{"compound": "ScInN2", "space_group": "R-3m", "system": "+5.4% shear strain between [0001] and [1-100]", "method": "optB86b-vdW", "mean electron effective mass [m_e]": 0.70}
{"compound": "zinc-blende SZn", "space_group": "F-43m", "system": "+3% axial strain along [001] at fixed cross-section", "method": "DFT-LDA", "mean electron effective mass [m_e]": 0.16, "experiment": "unstrained SZn (cubic, F-43m): electron mass 0.34 m_e"}
{"compound": "CaC2-type BaO2", "system": "P = 2.5 GPa", "method": "r2SCAN meta-GGA", "mean electron effective mass [m_e]": 0.53}
{"compound": "rock-salt MgS", "method": "rev-vdW-DF2", "mean electron effective mass [m_e]": 0.34}
{"compound": "hexagonal Na3Sb", "method": "DFT (PBEsol)", "mean electron effective mass [m_e]": 0.06}
{"compound": "tetragonal AlB2N3", "space_group": "I-4m2", "method": "PBE+D3(BJ)", "mean electron effective mass [m_e]": 0.44}
{"compound": "Na3As-type Li3P", "method": "DFT (PBE)", "mean electron effective mass [m_e]": 0.29}
{"compound": "cubic HfPtSi", "space_group": "F-43m", "system": "(001)-plane biaxial strain: +1.2%", "method": "vdW-DF-C09", "remark": "doubtful", "mean electron effective mass [m_e]": 1.10}
{"compound": "cubic Mg2O4Si", "space_group": "Fd-3m", "system": "P = 5 GPa", "method": "revTPSS", "mean electron effective mass [m_e]": 0.38}
{"compound": "cubic Li2O", "space_group": "Fm-3m", "system": "(001)-plane biaxial strain: +2%, cell clamped out of plane", "method": "DFT (PBEsol)", "mean electron effective mass [m_e]": 0.52}
{"compound": "B3 BeTe", "method": "TASK", "mean electron effective mass [m_e]": 0.35}
{"compound": "tetragonal HgNa2O2", "space_group": "I4/mmm", "system": "(001)-plane biaxial strain: -3%", "method": "DFT (PBEsol)", "mean electron effective mass [m_e]": 0.59}
{"compound": "rock-salt SSr", "system": "(001)-plane biaxial strain: +2.4%", "method": "GLLB-SC", "remark": "doubtful", "mean electron effective mass [m_e]": 0.46}
{"compound": "diamond (C)", "method": "GFN1-xTB (tight binding)", "mean electron effective mass [m_e]": 0.37, "experiment": "electron mass 0.386 m_e (diamond, single crystal, conductivity, time-resolved cyclotron resonance)"}
{"compound": "rhombohedral KNbO3", "method": "DFT (PBE)", "mean electron effective mass [m_e]": 0.76}
{"compound": "rock-salt SeSr", "method": "AM05", "mean electron effective mass [m_e]": 0.38}
{"compound": "cristobalite-type BO4P", "space_group": "I-4", "method": "PBE+D3(BJ)", "mean electron effective mass [m_e]": 0.58}
{"compound": "trigonal C2HfSi", "space_group": "P3m1", "method": "DFT (PBEsol)", "mean electron effective mass [m_e]": 0.34}
{"compound": "tetragonal AlBGa2N4", "space_group": "P-42m", "method": "DFT (PBE)", "mean electron effective mass [m_e]": 0.29}
{"compound": "trigonal GaN3ScY", "space_group": "P3m1", "system": "(0001)-plane biaxial strain: -1.5%", "method": "DFT-LDA", "mean electron effective mass [m_e]": 0.34}
{"compound": "defect chalcopyrite CdGa2Te4", "method": "DFT-LDA", "mean electron effective mass [m_e]": 0.30}
{"compound": "zinc-blende GeSi", "space_group": "F-43m", "system": "P = 1.5 GPa", "method": "mBJ", "mean electron effective mass [m_e]": 0.29}
{"compound": "rock-salt OSr", "system": "(111)-plane biaxial strain: -1%", "method": "PBEsol+D3", "mean electron effective mass [m_e]": 0.48, "experiment": "unstrained OSr (Fm-3m): electron mass 0.77 m_e (polaron, Hall mobility)"}
{"compound": "zinc-blende BP", "space_group": "F-43m", "system": "(110)-plane biaxial strain: +1.5%, cell clamped out of plane", "method": "GFN1-xTB (tight binding)", "mean electron effective mass [m_e]": 0.53, "experiment": "unstrained BP (zincblende, F-43m): electron mass 0.67 m_e (300 K)"}